Computed values

monoclinic hafnia (P21/c, #14), titanium-fluorine pair (Ti_Hf–F_O), charge -1, spin 1, on the O site with 3 Hf at a mean 2.08 Å, about C1 symmetry, nucleus: O with 2 Hf at 1.98 to 2.06 Å and 1 Ti at 2.13 Å, 2.13 Å from the atom with the most spin by r2SCAN on HSE06 geometries → local spin population from Voronoi analysis 0.019 electrons
monoclinic zirconium dioxide (P21/c, #14), selenium-on-oxygen substitution, charge +3, spin 1/2, on the O site with 3 Zr at a mean 2.09 Å, about C1 symmetry, nucleus: Se with 2 O at 1.90 to 2.04 Å and 4 Zr at 2.58 to 3.03 Å, part of the defect and with the most spin by r2SCAN on HSE06 geometries (remark: this charge is never the stable one) → local spin population from Voronoi analysis 0.458 electrons
aluminum nitride (AlN), zinc-carbon pair (Zn_Al–C_N), charge -1, spin 1/2, about C3v symmetry, nucleus: C with 3 Al at 1.91 Å and 1 Zn at 2.12 Å, part of the defect and with the most spin by r2SCAN on HSE06 geometries → local spin population from Voronoi analysis 0.579 electrons
zinc-blende silicon carbide, manganese-on-silicon substitution, 3C polytype, charge -1, spin 2, about Cs symmetry, nucleus: Si with 4 C at 1.86 to 1.90 Å, 3.07 Å from the atom with the most spin, mean of 4 alike, the lower in isotropic coupling's size of 2 such by HSE → local spin population from Voronoi analysis 0.014 electrons, s contribution to the site's PAW-sphere spin magnetisation 0.003 electrons, integrated p spin density inside the atomic PAW sphere 0.004 electrons, integrated d spin density inside the atomic PAW sphere 0.001 electrons
gallium arsenide (GaAs), palladium-on-gallium substitution, charge -1, spin 1, about C3v symmetry, nucleus: As with 4 Ga at 2.45 to 2.47 Å, 6.18 Å from the atom with the most spin, mean of 6 alike by HSE (remark: the ground state is unsure; sensitive to the k-mesh) → local spin population from Voronoi analysis 0.030 electrons, s contribution to the site's PAW-sphere spin magnetisation 0.002 electrons, integrated p spin density inside the atomic PAW sphere 0.017 electrons
gallium phosphide (GaP), sulfur-nitrogen pair (S_P–N_P), charge 0, spin 1/2, about Cs symmetry, nucleus: Ga with 4 P at 2.36 to 2.37 Å, 7.33 Å from the atom with the most spin by PBEsol on HSE06 geometries (remark: this charge is never the stable one) → local spin population from Voronoi analysis 0.015 electrons
β-silicon nitride (P63/m, #176), iridium-on-silicon substitution, charge -1, spin 1, about Cs symmetry, nucleus: Si with 4 N at 1.67 to 1.79 Å, 2.8 Å from the atom with the most spin by r2SCAN on HSE06 geometries (remark: the ground state is unsure) → local spin population from Voronoi analysis 0.004 electrons
silicon (Si), hydrogen-sulfur pair (H_i–S_Si), charge 0, spin 1/2, about C3v symmetry, nucleus: Si with 1 H at 1.52 Å and 3 Si at 2.33 Å, 4.53 Å from the atom with the most spin by DD-PBE0 on HSE06 geometries (remark: the cell is far too small for this state) → local spin population from Voronoi analysis 0.006 electrons